According to PBEsol, tin incorporated on the aluminum sublattice (site 4 of 4) in Al9CuMoW (P312, #149) (1 out of 27) has a density of states within about 0.4 eV of the Fermi level of 0.467 states/eV per atom.

At the r²SCAN level, silver incorporated on the palladium sublattice in BaGe2PdRh (I-4m2, #119) (1 out of 5) shows a lattice constant a of 4.258 Å, a lattice constant c of 12.20 Å, a mean distance from the doped site to its 4 nearest neighbours of 2.533 Å and a change in volume per atom of 0.317 %.

At the PBEsol level, the neutral tantalum vacancy (site 3 of 4) in RuTa15 (Pm-3m, #221) (supercell of 32 atoms, under ruthenium-rich conditions) shows a defect formation energy of 3.24 eV.

At the r2SCAN+D3(BJ) level, a two-dimensional crystal of S5Se5Sn4Ti (Cm, #8) (number of layers: 2) shows a cleavage energy of 0.32 J/m2.

According to r²SCAN, a neutral As vacancy (site 2 of 5) in In2Ga4As5Sb (Pm) (48-atom cell) has a mean outward shift of the defect site's first shell of neighbours of -0.405 Å and a largest shift of a host atom of 1.389 Å.

According to r²SCAN, neutral oxygen at an interstitial site in Nb3Pd2 (I4/mmm, #139) (simulation box of 25 atoms) has a largest shift of a host atom of 0.137 Å.

At the PBEsol level, yttrium incorporated on the lutetium sublattice in M'-LuO4Ta (P2/c, #13) (1 out of 4) shows a substitution energy of -0.28 eV.

At the PBEsol+DMFT level, platinum incorporated on the silver sublattice in AgCoMo6 (Pm-3, #200) (1 out of 4) shows a largest lasting moment of a d shell in the paramagnet of 0.526 μB and a largest instantaneous moment of a d shell of 1.770 μB.